Computed values

r2SCAN predicts that monoclinic Ga2Sc4S (C2/m) has a density of states at the Fermi level of 0.74 per eV per atom.